Q: What does DFT-r2SCAN give for HfZr3Au2 (P4mm)?
A: The interband ε$_{2}$ at 0.5 eV is 50, the interband ε$_{2}$ at 0.75 eV is 52, the interband ε$_{2}$ at 1 eV is 31, the interband ε$_{2}$ at 1.25 eV is 26, the interband ε$_{2}$ at 1.5 eV is 31 and the interband ε$_{2}$ at 2 eV is 25.

Task: estimate the r2SCAN+U result for neptunium tetrafluoride (C2/c, no. 15).
Answer: abs(m$_{spin}$) on Np (SOC) 2.48 Bohr magnetons

Q: What does r2SCAN with spin–orbit coupling give for Rb$_{2}$SrZn$_{2}$O$_{4}$ (C2/m, no. 12)?
A: The spin-splitting energy ΔE (VB) is 0.00 meV, the valence-band spin-splitting strength α$_{v}$ is 0.00 eV Å, the conduction-band spin splitting is 0.00 meV and the coefficient α of the linear-in-k spin splitting in the conduction band is 0.00 eV Å.

Q: What does DFT-r2SCAN give for EuZn$_{11}$ (I4$_{1}$/amd, no. 141)?
A: The DOS(E$_{F}$) is 0.20 per eV per atom.

Task: estimate the DFT-r2SCAN result for LiGe$_{2}$O$_{2}$(AsO$_{4}$) (C2/c, no. 15).
Answer: enthalpy of formation -1.74 eV atom⁻¹

Task: estimate the r2SCAN+rVV10 shifted to the HSE06 gap result for BaYAuTe$_{3}$ (P2$_{1}$/m, no. 11).
Answer: long-wavelength refractive index 2.92, ε$_{inf}$ 8.50, RI at 589 nm 3.36, Δn(λ → ∞) 0.116, optical anisotropy Δn (589 nm) 0.158 and threshold energy for direct absorption of 1 per micrometer 1.49 eV

Q: What does DFT-r2SCAN give for NaZn$_{2}$GaS$_{4}$ (I-42m, no. 121)?
A: The distance to the convex hull is 48 meV/atom, the cohesive energy per atom is 3.34 eV atom⁻¹ and the density ρ is 3.44 g/cm³.

Q: What does DFT-HSE06 give for Hf$_{2}$Ru$_{5}$GeB$_{2}$ (P4/mbm, no. 127)?
A: The theoretical VBM–CBM gap is 0.00 eV.

Task: estimate the DFT-r2SCAN result for Pd$_{2}$CuZn (P4/mmm, no. 123).
Answer: interband ε$_{2}$ at 3 eV 10 and interband ε$_{2}$ at 5 eV 5.6

Q: What does DFT-r2SCAN give for MgCu5Ge2 (P4/mmm)?
A: The bare conduction-electron plasma energy E$_{p}$ is 5.98 eV, the minimum principal-axis bare plasma energy ħω_p,min is 5.78 eV, the lowest volume plasmon energy E$_{p}$ is 15.14 eV, the solar absorptance of an opaque sample is 36 %, the visible light transmittance of a 10 nm film is 16 % and the hyperbolic bandwidth is 0.00 eV.

Q: What does r2SCAN+U+rVV10 give for TlGeVBr$_{6}$ (P312, no. 149)?
A: The Curie–Weiss temperature is 31 K.

Task: estimate the DFT-r2SCAN result for Y$_{3}$Rh$_{7}$Pd$_{2}$ (R-3m, no. 166).
Answer: number of electrons in occupied 4d states per Y atom 1.9, mean energy of the filled yttrium 4d states measured from the Fermi level -2.49 eV, number of electrons in occupied 4d states per Rh atom 8.3, mean energy of the filled rhodium 4d states measured from the Fermi level -2.51 eV, number of electrons in occupied 4d states per Pd atom 9.2 and mean energy of the filled palladium 4d states measured from the Fermi level -3.12 eV

Q: What does r2SCAN+U give for UK2Cl4F2 (P-1)?
A: The m* of holes at 7° from the normal to (100) is 32 m_0 and the effective hole mass at 8 degrees from the direction perpendicular to the a–c plane is 38 m_0.

Q: What does r2SCAN+rVV10 give for C12H8CuN4O2 (P21)?
A: The number of electrons in occupied 2p states per N atom is 3.3, the mean energy of the filled nitrogen 2p states measured from the valence band edge is -4.94 eV, the number of electrons in occupied 1s states per H atom is 0.7 and the mean energy of the filled hydrogen 1s states measured from the valence band edge is -6.49 eV.

Task: estimate the DFT-r2SCAN result for LaPdZnSi2 (I-4m2) (remark: metallic, and in good metals electrons carry most of the heat).
Answer: ratio of bulk to shear moduli (K/G) 1.70, v$_{l}$ 5.49 km s⁻¹, S-wave velocity V$_{S}$ 3.15 km s⁻¹, average sound speed v$_{avg}$ 3.50 km s⁻¹, Debye temperature θ$_{D}$ 396 K and κ$_{ph}$,min 0.95 W m⁻¹ K⁻¹

Q: What does r2SCAN+U give for Mn$_{3}$Cr$_{3}$Sb$_{2}$O$_{16}$ (Cm, no. 8)?
A: The average Bader charge of Mn is 2.00 e, the average Bader charge of Cr is 1.95 e, the average Bader charge of Sb is 3.05 e and the average Bader charge of O is -1.12 e.